Calculated properties

Crystal, Symmetry, System, Functional, Remark, Result
hexagonal CrIr₃, "P6₃/mmc, no. 194", -, SevenNet-0 (machine-learned potential), -, E_form -0.27 eV atom⁻¹
tetragonal Fe₂Pt₉Ag, "P4/mmm, no. 123", "neutral missing Ag atom (VAg), 48-atom cell, chemical potentials of the pure elements", r²SCAN, -, E_f 0.86 eV
M'-type gadolinium tantalate, -, "Ti on the Ta site (TiTa), 1 in every 4 substituted", HSE, -, calculated largest Eg near the Fermi energy 4.551 eV; calculated E_LUMO − E_HOMO 0.000 eV; total spin magnetic moment of the cell 27 μB; maximum spin magnetic moment on a single atom 6.843 μB
Ba4SnF10, I4/m, "(101) surface, 10.3 Å film", HSE, -, CBM depth below vacuum 0.73 eV
tetragonal CoNi₂Zn, "I4/mmm, no. 139", -, LDA, -, magnetic moment per atom 0.57 μB/atom
(110) orthorhombic LiSb₃O₄Cl₂ surface, "Amm2, no. 38", 5.6 Å thick film, r2SCAN+rVV10, doubtful: the cell's symmetry or starting geometry may have kept it from a lower structure, ionization potential 5.41 eV
(101) tetragonal Mg₄ScZn₅ surface, "P4/mmm, no. 123", 12.8 Å thick film, LDA, -, work function φ 3.94 eV
(010) monoclinic Sc₆Se₅S surface, "C2/m, no. 12", 11.4 Å thick film, r2SCAN-L, -, work function φ 2.99 eV
hexagonal Sc₄C₂SbTe, "P6̄m2, no. 187", -, r²SCAN, -, density of electronic states g(E) within roughly 0.2 eV on either side of the Fermi level 0.281 states/eV per atom
Sr2CeIrO6, P21/c, "neutral Sr-on-Ir antisite, 40-atom cell", HSE, -, density of electronic states g(E) within roughly 0.4 eV on either side of the Fermi level 0.051 states/eV per atom; spin polarisation near the Fermi level -96.47 %; total spin magnetic moment of the cell 5 μB
hexagonal BaLaTe₂, "P6₃/mmc, no. 194", "neutral missing Te atom (VTe), supercell of 32 atoms", r²SCAN, -, average outward relaxation of the first-neighbor shell around the defect -0.017 Å; maximum atomic displacement in the host lattice 0.042 Å
rhombohedral Pd₂CuIn₄, "R3̄m, no. 166", -, HSE, -, density of electronic states g(E) within roughly 0.4 eV on either side of the Fermi level 0.371 states/eV per atom
orthorhombic TaNb₃N₄, "Amm2, no. 38", "neutral Ta antisite on the Nb site (TaNb) (site 2 of 3), supercell of 24 atoms", r²SCAN, -, calculated E_LUMO − E_HOMO 0.000 eV
Al3PAs2, C2, "(100) surface, 17.8 Å film", HSE, -, "calculated direct gap Eg,dir 1.630 eV"
(100) tetragonal MnCoZn₂ surface, "I4/mmm, no. 139", 3.6 Å thick film, SOGGA, -, calculated bandgap 0.00 eV
cubic Mn₃Al, "Pm3̄m, no. 221", -, SOGGA, -, calculated bandgap 0.00 eV